Computed values

| formula | space group | system | method | remark | conduction-band effective mass [m_e] | experiment |
|---|---|---|---|---|---|---|
| calcium carbonate | Pnma, orthorhombic | at the lattice parameters of PbCO3 | PBEsol | - | 1.01 | - |
| ordered In0.5Ga0.5AlO3 | Cm, monoclinic | ε_biax = +3% in the (100) plane | PBE+D3(BJ) | - | 0.29 | - |
| Mg3SnZn2O6 | Cm, monoclinic | - | PBEsol | - | 0.44 | - |
| ordered Rb0.5Li0.5TaO3 | Fm-3m, cubic | at the lattice parameters of CsLiTa2O6 | LDA | - | 0.40 | - |
| ZrS2 | P42/nmc | - | GLLB-SC | - | 0.25 | - |
| Zn7HgS8 | P3m1 | - | PBE | - | 0.16 | - |
| orthorhombic antimony triselenide | Pnma, orthorhombic | ε_biax = +3% in the (100) plane | r²SCAN+D3(BJ) | - | 0.32 | unstrained Sb2Se3 (Pnma): electron mass 2.2 m_e |
| ordered SrHf0.5Ti0.5O3 | I4/m, tetragonal | - | r2SCAN | doubtful | 0.82 | - |
| HfZrO4 | P21 | - | PBE | - | 1.34 | - |
| La2In2N3F3 | Pm, monoclinic | - | r2SCAN | - | 0.39 | - |
| BeCd3Se2Te2 | P3m1, trigonal | - | AM05 | - | 0.09 | - |
| Na4SnS4 | P-421c | -2% uniaxial strain along [110] | PBE | - | 0.32 | - |
| Ba3Ti2PbO9 | Cmmm, orthorhombic | - | PBE | - | 0.47 | - |
| Y3BiO4Se2 | Amm2, orthorhombic | - | LDA | - | 0.96 | - |
| AlNO4 | P3121 | +1.5% shear strain between [0001] and [1-100] | PBEsol | - | 0.55 | - |
| TlGaSTe | Pm, monoclinic | - | PBEsol | doubtful: the gap is so narrow that the bands may be inverted | 0.20 | - |